According to r²SCAN, Pb on Ga's site in β-Ga2O3 in C2/m (on the Ga site with 6 O neighbours at a mean 2.00 Å, net spin 1 μB at charge 0 and 0 μB at charge -1) (remark: one charge is never the lowest (negative U); the host also self-traps holes; such energies were too low in their lab check) has a vertical PL energy, valence band hole captured by the defect at q = -1 of 1.55 eV.
At the r2SCAN on HSE06 geometries level, hafnium-site silicon next to interstitial oxygen in ordered Hf0.5Zr0.5O2 in Pc (polar orthorhombic phase, Hf and Zr in alternate (001) planes, charge -1, spin 1/2, about C1 symmetry, nucleus: O with 1 Si at 1.75 Å, 1 O at 1.98 Å and 2 Zr at 2.14 to 2.29 Å, part of the defect and with the most spin) (remark: this charge is never the stable one; in a test radical the isotropic part was over 25% off the all-electron value) shows an isotropic part of the ¹⁷O hyperfine tensor of -93.7 MHz and a ¹⁷O dipolar hyperfine coupling T (A∥ = a_iso + 2T) of -79.4 MHz.
According to LAK on r2SCAN geometries, an In atom (bonded to 6 O; 3.61 Å from the defect) at an O vacancy holding one H (charge -1; as H on metal; the missing O was bonded to 4 Zn; nearest metals Zn at 1.7 Å, Zn at 1.7 Å, Zn at 1.9 Å, Zn at 2.3 Å and Zn at 3.2 Å) in amorphous In-Zn oxide (In:Zn = 1:2) (remark: such values missed their lab check, which had only other elements; a learned potential made the glass; it may ionize in a larger cell; metals trap two of the electrons, and in HSE06 such forms are almost never as stable as charge +1) has a ¹¹⁵In NMR quadrupolar coupling parameter C_Q of -147 MHz.
At the rev-vdW-DF2 level, solid Mn(C5H5)(C3H2F2)(CO)2 (C3H2F2 has SMILES C=C=C(F)F) (molecular crystal, sp. gr. P-1, Z(primitive) = 2) (remark: this method missed its lab check on differences between like compounds; probably too high, as the crystal has no thermal expansion or disorder) shows a molar entropy of sublimation at T = 298 K and p = 1 bar of 208 J/(mol K).
At the r2SCAN with HSE06 band edges level, tellurium-site manganese in alpha-TeO2 in P4_12_12 (growth conditions chosen to minimise the dopant's formation energy, chemical potentials of -4.16 eV (Mn) and -0.97 eV (Te) referenced to the elements) (remark: not checked against measurements) shows a formation energy with the Fermi level at midgap of 1.51 eV.
According to HSE06, oxygen-site fluorine next to lanthanum-site germanium in A-La2O3 (charge -1, spin 1/2, on the O site with 4 La at a mean 2.39 Å, about C1 symmetry, nucleus: La with 7 O at 2.35 to 2.81 Å, 3.9 Å from the atom with the most spin) (remark: this charge is never the stable one; the isotropic part lacks core polarization) has a ¹³⁹La isotropic hyperfine coupling constant of 15.8 MHz and a ¹³⁹La dipolar hyperfine term A_dip (A∥ = A_iso + 2A_dip) of 1.91 MHz.
At the harmonic transition-state theory on RPBE//rev-vdW-DF2 level, the reaction Cu(hfac)* → Cu(CF3C(O)CC(CF3)O)* + H* on Al/Cu-terminated η2-CuAl(001) (axes b < c < a) (hfac: hexafluoroacetylacetonate) (remark: the barrier may be too low, as DFT didn't follow the whole path; a much lower path may exist) shows a log10 of the forward rate constant in s⁻¹ at 200 °C of -0.1, a log10 of the forward rate constant in s⁻¹ at 300 °C of 2.3, a log10 of the forward rate constant in s⁻¹ at 400 °C of 4.1 and a log10(k_rev/s⁻¹) at 300 °C, per site at unit coverages of 7.8.
According to HSE06 ΔSCF on r2SCAN+rVV10 geometries, a surface O atom (bonded to H and Si, and to Hf of the adsorbate; donating an H bond to O; 0.4 Å below the adsorbate-free surface's top heavy atom) beside intact adsorbed Hf(OiPr)4 on a-SiO2 with OH coverage of 4.1 nm⁻² (surface coverage 0.34 nm⁻²) (remark: its lab check passed, but had no case like this; one small patch, and a learned potential made the glass; the surface is metastable, as it has a lower form; at best metastable, as a reacted form is lower) has an O 1s binding energy (referenced to the vacuum level of the adsorbate-free surface, calibrated to one measured line) of 538.40 eV and a XPS chemical shift of O 1s from the substrate component of 0.23 eV.